First-principles data

the reaction Mo(C2H5)* → Mo* + C2H5* on Mo(110) by harmonic transition-state theory on r2SCAN+rVV10//rev-vdW-DF2 (remark: the same calculation in rev-vdW-DF2 missed its lab check on barriers) → base-10 logarithm of the forward reaction rate constant in s⁻¹ at 200 °C 11.0, base-10 logarithm of the forward reaction rate constant in s⁻¹ at 300 °C 11.3, base-10 logarithm of the forward reaction rate constant in s⁻¹ at 400 °C 11.5, log10 of the reverse rate constant in s⁻¹ at 300 °C, per site at unit coverages 8.0
Ru(10-15) surface step *Ru(acac)2 + *H → *Ru(acac) + *Hacac, Hacac: acetylacetone (enol), acac: acetylacetonate by harmonic transition-state theory on rev-vdW-DF2 (remark: this method missed its lab check on barriers; close to its periodic image, so may depend on the cell's size) → log10(kf/s⁻¹) at 200 °C, per site at unit coverages -0.1, log10(kf/s⁻¹) at 300 °C, per site at unit coverages 2.4, log10(kf/s⁻¹) at 400 °C, per site at unit coverages 4.2, log10 of the reverse rate constant in s⁻¹ at 300 °C, per site at unit coverages 4.0